Calculated properties

| Crystal | Theory | ΔE vs. initial structure [eV] |
|---|---|---|
| MoS2: monolayer MoS2 with 3 O and 1 Si added, structure b901be | PBEsol | -0.12 |
| Si: the Si(001) surface with 1 Ge and 3 H added, structure 9bb22a | PBEsol | 0.56 |
| SiO2: α-quartz with 2 F and 2 H added, and 1 O removed, in charge state +2, structure 5c7cfb | PBEsol | -0.76 |
| SiC: 4H-SiC with 3 N added and 1 C removed, structure 361a0d | PBEsol | -1.29 |
| Ru: the Ru(0001) surface with 1 C and 3 O added, structure 33672b | PBEsol | -0.43 |
| HfO2: polar orthorhombic HfO2 with 1 Al and 3 H added, and 1 Hf removed, structure 920df9 | PBEsol | -1.01 |
| TiN: the TiN(001) surface with 1 Cl, 1 O and 1 H added, and 1 Ti removed, structure fdc45f | r²SCAN | 0.10 |
| AlN: AlN with 1 C and 2 O added, and 2 N removed, structure 9576e8 | r²SCAN | -1.55 |